Calculated properties

- (101)[010] symmetric tilt grain boundary in C11b MoSi2, extension normal to the interface at 0 K, in-plane cell vectors frozen, 30-site bicrystal, minimum width 3.2 Å, interfaces 15 Å apart, 450 eV kinetic energy cutoff, strain relative to the solute-free bicrystal length, tensile stress positive: RPBE σ$_{nn}$(ε = 0%) 0.3 GPa, σ$_{nn}$(ε = 3%) 11.3 GPa, σ$_{nn}$(ε = 6%) 20.2 GPa, σ$_{nn}$(ε = 9%) 27.2 GPa, σ$_{nn}$(ε = 12%) 32.1 GPa, σ$_{nn}$(ε = 15%) 34.9 GPa
- S substituting for Cu at the Σ9 (221)[1-10] symmetric tilt grain boundary in fcc Cu, 1 S/(0.39 nm² GB), tension ⊥ GB, T = 0 K, fixed lateral cell, 80-site bicrystal, min. width 5.1 Å, GB–GB distance 12 Å, ε vs. clean bicrystal length, tension > 0: RPBE (remark: a rearranged structure's, as it has already given way in part) σ$_{nn}$(ε = 12%) 5.9 GPa, σ$_{nn}$(ε = 15%) 8.2 GPa, σ$_{nn}$(ε = 16.5%) 9.2 GPa, σ$_{nn}$(ε = 18%) 6.1 GPa
- Ga substituting for Ag at the Σ9 (221)[1-10] symmetric tilt grain boundary in fcc Ag, one Ga atom per 0.51 nm² of boundary, pulled along its normal at 0 K with the lateral lattice held, 80-site bicrystal 5.8 Å across at its narrowest with boundaries 14 Å apart, strain counted from the clean bicrystal's length, tension positive: PBEsol σ$_{nn}$(ε = 0%) 1.1 GPa, σ$_{nn}$(ε = 3%) 4.6 GPa, σ$_{nn}$(ε = 6%) 7.0 GPa, σ$_{nn}$(ε = 9%) 8.8 GPa
- Zr substituting for Ni at the Σ5 (310)[001] symmetric tilt grain boundary in CsCl-type NiAl, 1 Zr/(0.52 nm² GB), tension ⊥ GB, T = 0 K, fixed lateral cell, 112-site bicrystal, min. width 5.7 Å, GB–GB distance 13 Å, ε vs. clean bicrystal length, tension > 0: r²SCAN (remark: not fully relaxed) σ$_{nn}$(ε = 16.5%) 12.3 GPa, σ$_{nn}$(ε = 18%) 12.1 GPa, σ$_{nn}$(ε = 27%) 12.6 GPa
- a perfect crystal of fluorite NiSi2, pulled normal to (111) at 0 K with the lateral lattice held and no shear, in its smallest cell, which allows no slip, tension positive: RPBE σ$_{nn}$(ε = 18%) 19.1 GPa, σ$_{nn}$(ε = 21%) 20.4 GPa, σ$_{nn}$(ε = 24%) 21.6 GPa, σ$_{nn}$(ε = 27%) 22.6 GPa, σ$_{nn}$(ε = 30%) 23.2 GPa, σ$_{nn}$(ε = 33%) 23.9 GPa
- Cd substituting for Al at the Σ9 (221)[1-10] symmetric tilt grain boundary in fcc Al, 1 Cd/(0.48 nm² GB), tension ⊥ GB, T = 0 K, fixed lateral cell, 80-site bicrystal, min. width 5.6 Å, GB–GB distance 14 Å, ε vs. clean bicrystal length, tension > 0: r²SCAN σ$_{nn}$(ε = 0%) -0.8 GPa, σ$_{nn}$(ε = 3%) 2.7 GPa, σ$_{nn}$(ε = 6%) 5.1 GPa, σ$_{nn}$(ε = 9%) 6.9 GPa, σ$_{nn}$(ε = 12%) 7.3 GPa, σ$_{nn}$(ε = 15%) 7.8 GPa
- perfect bcc lattice of molybdenum, uniaxial extension normal to (431), 0 K, transverse dimensions held constant, no shearing, minimal periodic cell forbids slip, + = tension: PBEsol σ$_{nn}$(ε = 18%) 41.2 GPa, σ$_{nn}$(ε = 21%) 43.3 GPa, σ$_{nn}$(ε = 24%) 44.7 GPa, σ$_{nn}$(ε = 27%) 45.5 GPa, σ$_{nn}$(ε = 30%) 45.7 GPa, σ$_{nn}$(ε = 30.75%) 45.8 GPa
- (11-21)[1-100] symmetric tilt grain boundary in hcp Ti, extension normal to the interface at 0 K, in-plane cell vectors frozen, 36-site bicrystal, minimum width 5.1 Å, interfaces 13 Å apart, 520 eV kinetic energy cutoff, strain relative to the solute-free bicrystal length, tensile stress positive: RPBE (remark: a lower structure of the boundary may exist; the cell's two boundaries interact) σ$_{nn}$(ε = 30%) 15.9 GPa